Calculated properties

Q: What does PET-OMAD-S (machine-learned potential) give for tetragonal CrMoO₆ (chromium molybdenum oxide) (space group P4/mmm)?
A: The G_Hill is 115.9 GPa, the modulus of elasticity (Hill average) is 293.7 GPa, the second-order elastic constant C11 is 526.9 GPa, the second-order elastic constant C12 is 48.94 GPa, the second-order elastic constant C13 is 50.35 GPa and the second-order elastic constant C33 is 541.3 GPa.